Calculated properties

tetragonal SnGeMoO6 in P4_2nm was studied in r2SCAN and HSE06, where its elastic constant (C11) equals 301 GPa, its elastic constant (C12) equals 199 GPa, its elastic constant (C13) equals 166 GPa, its elastic constant (C33) equals 473 GPa, its elastic constant (C44) equals 91.4 GPa and its elastic constant (C66) equals 220 GPa.

Li2Ga2GeS6 in Fdd2 was studied in DFT-r2SCAN, where its mean longitudinal polar phonon equals 38 meV.

rhombohedral Cr8GaZn3S16 in R3m (temp. 300 K) was studied in DFT-r2SCAN (remark: metallic, and in good metals electrons carry most of the heat; the lattice part leaves out scattering by electrons, so may be too high), where its lattice thermal conductivity equals 17 W/(m K), its isotopically pure lattice thermal conductivity equals 18 W/(m K), its lattice thermal conductivity in 100 nm grains equals 7.2 W/(m K), its lattice thermal diffusivity equals 8.5 mm²/s, its isochoric heat capacity equals 2.04 MJ/(m³ K) and its heat capacity weighted anharmonic linewidth percent of frequency equals 0.66.

monoclinic Mn3Ag2S6 in C2/m was studied in DFT-r2SCAN, where its highest phonon frequency equals 337 cm-1, its mean phonon frequency equals 185 cm-1, its Debye temperature of the mean phonon frequency equals 355 K, its widest phonon gap equals 0 cm-1, its zero point energy equals 34.4 meV/atom and its isochoric specific heat at 298 K equals 0.442 J/(g K).

Within r2SCAN with spin–orbit coupling, 1T-zirconium disulfide in P-3m1 (remark: The undoped crystal's own electrons and holes change the coefficient by 10 μV/K or more up to 10¹⁸ per cm³ at 900 K, and the second set's often at heavier doping and lower temperature too. Those values hang on the gap, and on giving electrons and holes the same relaxation time. r2SCAN usually makes a gap too narrow. HSE06 gives these bands a gap of 1.66 eV) is found to have a undoped carriers of each sign (600 K) of 2.9e+15 per cm³ and a undoped carriers of each sign (900 K) of 2.3e+17 per cm³.

Within HSE06 with spin–orbit coupling, electron transport in triclinic ZnCaSi3O8 in P-1 is found to have a Seebeck coefficient at 900 K (doping 1e+18 per cm³) of -544 μV/K, a Seebeck coefficient at 900 K (doping 1e+19 per cm³) of -347 μV/K and a Seebeck coefficient at 900 K (doping 1e+20 per cm³) of -164 μV/K.

Within r2SCAN+U and HSE06, rhombohedral Fe2BiYO6 in R3 is found to have a strongest infrared line of 275 cm-1, a strongest infrared line's intensity of 3677 km/mol, a total infrared intensity of 11288 km/mol and a highest polar longitudinal frequency of 664 cm-1.

Within r2SCAN and r2SCAN+rVV10, tetragonal Ga4GeSb2Se in I-42m is found to have a highest polar longitudinal frequency of 271 cm-1.

Electron transport in rhombohedral Zr7Sr2O16 in R-3 was studied in HSE06 with spin–orbit coupling, where its highest power factor over relaxation time (300 K) equals 18 ×10¹⁰ W/(m K² s), its highest power factor over relaxation time (600 K) equals 27 ×10¹⁰ W/(m K² s) and its highest power factor over relaxation time (900 K) equals 30 ×10¹⁰ W/(m K² s).

Within DFT-r2SCAN, hexagonal AgY3SiS7 in P6_3 (temp. 600 K) is found to have a cubic forces at classical thermal displacements percent of harmonic of 23, a four phonon percent of heat carrying phonons scattering of 13 and a tunnelling percent of conductivity of 34.

Ba3SrBi2O9 in P-3m1 was studied in r2SCAN with spin–orbit coupling (remark: The undoped crystal's own electrons and holes change the coefficient by 10 μV/K or more up to 10¹⁸ per cm³ at 600 K and up to 10²⁰ at 900 K, and the second set's often at heavier doping and lower temperature too. Those values, of which some even have their sign reversed, hang on the gap, and on giving electrons and holes the same relaxation time. r2SCAN usually makes a gap too narrow), where its undoped conductivity over relaxation time (600 K) equals 0.020 ×10¹⁸ per Ω m s and its undoped conductivity over relaxation time (900 K) equals 0.30 ×10¹⁸ per Ω m s.

Within DFT-r2SCAN, hexagonal Sc2O2Se in P6_3/mmc is found to have a mean longitudinal polar phonon of 63 meV.

Electron transport in CuAu-ordered copper aluminum diselenide in P-4m2 was studied in HSE06 with spin–orbit coupling, where its Seebeck coefficient at 600 K (doping 1e+18 per cm³) equals -394 μV/K, its Seebeck coefficient at 600 K (doping 1e+19 per cm³) equals -206 μV/K and its Seebeck coefficient at 600 K (doping 1e+20 per cm³) equals -74 μV/K.

orthorhombic PbBa in Cmcm was studied in HSE06 with spin–orbit coupling, where its undoped Seebeck coefficient (a, 300 K) equals 3 μV/K, its undoped Seebeck coefficient (a, 600 K) equals 8 μV/K, its undoped Seebeck coefficient (a, 900 K) equals 15 μV/K, its undoped Seebeck coefficient (b, 300 K) equals -34 μV/K, its undoped Seebeck coefficient (b, 600 K) equals -69 μV/K and its undoped Seebeck coefficient (b, 900 K) equals -101 μV/K.

Within r2SCAN+U, rhombohedral SnHfNi2O6 in R3 (temp. 300 K) is found to have a frequency below which heat is carried in 100 nm grains (50%) of 84 cm-1 and a frequency below which heat is carried in 100 nm grains (90%) of 212 cm-1.

hexagonal AgLa3SiS7 in P6_3 was studied in DFT-r2SCAN, where its energy above hull equals 0.0 meV/atom, its cohesive energy equals 5.20 eV/atom and its density equals 4.65 g/cm³.

tetragonal Cd3Cs7Br13 in I4/mcm was studied in r2SCAN+rVV10, where its vibrational free energy (50 K) equals 11 meV/atom, its vibrational free energy (100 K) equals -1 meV/atom, its vibrational free energy (200 K) equals -40 meV/atom, its vibrational free energy (298 K) equals -91 meV/atom, its vibrational free energy (600 K) equals -292 meV/atom and its vibrational free energy (1000 K) equals -618 meV/atom.

monoclinic MnMgP4O12 in C2/c (temp. 300 K) was studied in r2SCAN+U, where its frequency below which heat is carried (50%) equals 58 cm-1 and its frequency below which heat is carried (90%) equals 256 cm-1.

monoclinic FeNa2F5 in C2/c was studied in r2SCAN+U, where its vibrational free energy (50 K) equals 48 meV/atom, its vibrational free energy (100 K) equals 45 meV/atom, its vibrational free energy (200 K) equals 32 meV/atom, its vibrational free energy (298 K) equals 10 meV/atom, its vibrational free energy (600 K) equals -97 meV/atom and its vibrational free energy (1000 K) equals -298 meV/atom.

Within HSE06 with spin–orbit coupling, holes in monoclinic K2SiO2N2H4 in P2_1/c (remark: The holes are so heavy that they may hop rather than move in bands, which the calculation assumes) is found to have a Seebeck coefficient at 300 K (doping 1e+18 per cm³) of 793 μV/K, a Seebeck coefficient at 300 K (doping 1e+19 per cm³) of 595 μV/K, a Seebeck coefficient at 300 K (doping 1e+20 per cm³) of 396 μV/K and a Seebeck coefficient at 300 K (doping 1e+21 per cm³) of 197 μV/K.

Within r2SCAN+rVV10, tetragonal In2AsP in P-4m2 (temp. 600 K) is found to have a frequency below which heat is carried (50%) of 35 cm-1 and a frequency below which heat is carried (90%) of 72 cm-1.

Within r2SCAN with spin–orbit coupling, InGa3As4 in P-43m (remark: The undoped crystal's own electrons and holes change the coefficient by 10 μV/K or more up to 10¹⁸ per cm³ at 600 K and up to 10¹⁹ at 900 K, and the second set's often at heavier doping and lower temperature too. Those values hang on the gap, and on giving electrons and holes the same relaxation time. r2SCAN usually makes a gap too narrow. HSE06 gives these bands a gap of 0.89 eV) is found to have a undoped Seebeck coefficient (300 K) of -702 μV/K, a undoped Seebeck coefficient (600 K) of -336 μV/K and a undoped Seebeck coefficient (900 K) of -212 μV/K.

Within DFT-r2SCAN, orthorhombic chrome carbide (temp. 600 K) is found to have a median free path (heat carriers) of 15 nm, a median speed (heat carriers) of 4.4 km/s and a median lifetime (heat carriers) of 3.0 ps.

rhombohedral SrZnC2O6 in R-3 was studied in DFT-r2SCAN, where its highest polar longitudinal frequency equals 1560 cm-1.